[PBE+D3(BJ)] ordered MoS₁.₅Te₀.₅ [Imm2, no. 44], at 2 GPa: d_max from Te to its first coordination shell = 2.697 Å, volume change = -3.684 %